Simulation summary

Calculations on Sr4PdPt3As4 (C2) with optB88-vdW (remark: doubtful: it includes the strain energy of another functional's geometry) yield an energy of mixing from SrPtAs and SrPdAs in the I41md structure of -1.281 meV/atom.